Q: What does r2SCAN give for orthorhombic Au6TiSc5 [Immm]?
A: The ρλ product along the least favorable axis is 14.4 ×10⁻¹⁶ Ω m² and the transport spin polarisation is -29 %.

Task: estimate the r2SCAN result for CaBe2Ge2-type Ni2CeAs2.
Answer: ρλ product along the least favorable axis 40.7 ×10⁻¹⁶ Ω m²

Q: What does r2SCAN give for tetragonal AgScY2C [P4/mmm]?
A: The ρλ product along the least favorable axis is 27.0 ×10⁻¹⁶ Ω m² and the transport spin polarisation is -17 %.

Q: What does r2SCAN+rVV10 give for tetragonal gallium bismide [P4/nmm]?
A: The ρλ product along the least favorable axis is 34.4 ×10⁻¹⁶ Ω m².

Q: What does r2SCAN give for monoclinic Ga2Zn5Ti4 [P2/m]?
A: The ρλ product along the least favorable axis is 26.8 ×10⁻¹⁶ Ω m² and the transport spin polarisation is 5 %.

Task: estimate the r2SCAN result for monoclinic La4B3C4 [P2/m].
Answer: ρλ product along the least favorable axis 62.1 ×10⁻¹⁶ Ω m²

Task: estimate the r2SCAN+rVV10 result for monoclinic Bi2PdRhBa [P21/m].
Answer: ρλ product along the least favorable axis 34.3 ×10⁻¹⁶ Ω m²

Q: What does r2SCAN give for monoclinic Au4Ba3Ge2 [C2/m]?
A: The ρλ product along the least favorable axis is 171 ×10⁻¹⁶ Ω m².

Task: estimate the r2SCAN result for Ba8RhPt2Zn [P2/m].
Answer: ρλ product along the least favorable axis 72.2 ×10⁻¹⁶ Ω m² and transport spin polarisation 9 %

Task: estimate the r2SCAN result for Sc4TiSb5 [I4/mmm].
Answer: ρλ product along the least favorable axis 42.1 ×10⁻¹⁶ Ω m²

Task: estimate the r2SCAN+U result for orthorhombic FeY2O5 [Pnma].
Answer: ρλ product along the least favorable axis 489 ×10⁻¹⁶ Ω m² and transport spin polarisation 100 %

Task: estimate the r2SCAN result for BaAu3Ga2 [Cmcm].
Answer: ρλ product along the least favorable axis 31.2 ×10⁻¹⁶ Ω m²

Q: What does r2SCAN give for monoclinic Bi2AuPd2 [C2/m]?
A: The ρλ product along the least favorable axis is 16.8 ×10⁻¹⁶ Ω m².

Q: What does r2SCAN give for monoclinic InPt6Pd2 [C2/m]?
A: The ρλ product along the least favorable axis is 8.83 ×10⁻¹⁶ Ω m².

Task: estimate the r2SCAN result for orthorhombic Sn6FeY2 [Cmmm].
Answer: ρλ product along the least favorable axis 48.7 ×10⁻¹⁶ Ω m²

Q: What does r2SCAN give for tetragonal Ga2MnMg [P4/mmm]?
A: The ρλ product along the least favorable axis is 19.5 ×10⁻¹⁶ Ω m².

Task: estimate the r2SCAN result for tetragonal In2Cu5Ti [P4/mmm].
Answer: ρλ product along the least favorable axis 23.7 ×10⁻¹⁶ Ω m²

Q: What does r2SCAN give for monoclinic NiV3C [P21/m]?
A: The ρλ product along the least favorable axis is 24.8 ×10⁻¹⁶ Ω m² and the transport spin polarisation is 7 %.

Task: estimate the r2SCAN result for monoclinic Hf3ScS6 [C2/m].
Answer: ρλ product along the least favorable axis 21.5 ×10⁻¹⁶ Ω m²

Q: What does r2SCAN give for orthorhombic Sn2In2Sr3 [Immm]?
A: The ρλ product along the least favorable axis is 263 ×10⁻¹⁶ Ω m².

Task: estimate the r2SCAN result for tetragonal Pd7Ge2Te [I4/mmm].
Answer: ρλ product along the least favorable axis 22.0 ×10⁻¹⁶ Ω m²

Task: estimate the r2SCAN result for tetragonal AlZn2Ni5B2 [P4/mbm].
Answer: ρλ product along the least favorable axis 19.2 ×10⁻¹⁶ Ω m²

Q: What does r2SCAN give for Hf3ZrZn8 [P3m1]?
A: The ρλ product along the least favorable axis is 22.4 ×10⁻¹⁶ Ω m² and the transport spin polarisation is -5 %.

Task: estimate the r2SCAN result for trigonal Ga3CuY2 [P3m1].
Answer: ρλ product along the least favorable axis 109 ×10⁻¹⁶ Ω m²